SiO$_2$(101) (α-cristobalite, 4.9 single silanols/nm²), gain peak (mostly the symmetric C-H stretch of CH3 bonded to C) in the infrared difference spectrum (after less before, reacting groups only, field normal to the surface, 20 cm-1 line width) of the step O-H* + Hf(OiPr)4 → O-Hf(OiPr)3* + iPrOH, 1.6 nm² cell by r²SCAN+rVV10 (remark: such values missed their lab check in r2SCAN+rVV10; the product may have lower forms) -> harmonic vibrational frequency 3014 cm⁻¹